Computed values

* orthorhombic CaHfO3 (Pnma), interstitial H: the study of a defect (r2SCAN, against HSE06's band edges) defect's formation energy in mid-gap, under the growth that favours it 1.13 eV
* CaSnTe2 (P4/nmm, tetragonal), H in an interstitial position (H(i)): the study of a defect (r2SCAN, against HSE06's band edges) defect's formation energy in mid-gap, under the growth that favours it 1.77 eV
* LiAgScInO4 (P21/m, monoclinic), Cd on the In site (Cd(In)): the study of a defect (r2SCAN, against HSE06's band edges) defect's formation energy in mid-gap, under the growth that favours it 0.19 eV
* Ga4Sb2O9 (Pbam, orthorhombic), N on the O site (N(O)): the study of a defect (r2SCAN, against HSE06's band edges, with one trapped carrier's self-interaction removed) defect's formation energy in mid-gap, under the growth that favours it 2.34 eV
* RbGa3O5 (Pna21, orthorhombic), H in an interstitial position (H(i)): the study of a defect (r2SCAN, against HSE06's band edges) defect's formation energy in mid-gap, under the growth that favours it -0.50 eV
* ordered Ga0.5Al1.5O3 (Cm, monoclinic), Au in an interstitial position (Au(i)): the study of a defect (r2SCAN, against HSE06's band edges) defect's formation energy in mid-gap, under the growth that favours it 6.46 eV, mid-gap cost of interstitial Au from its element 6.46 eV
* tantalum(V) oxybromide (C2/m, monoclinic), Zr on the Ta site (Zr(Ta)): the study of a defect (r2SCAN+rVV10, against HSE06's band edges, with one trapped carrier's self-interaction removed) defect's formation energy in mid-gap, under the growth that favours it 1.42 eV
* Na2MgSbBr (P-3m1, trigonal), H in an interstitial position (H(i)): the study of a defect (r2SCAN, against HSE06's band edges) defect's formation energy in mid-gap, under the growth that favours it 0.80 eV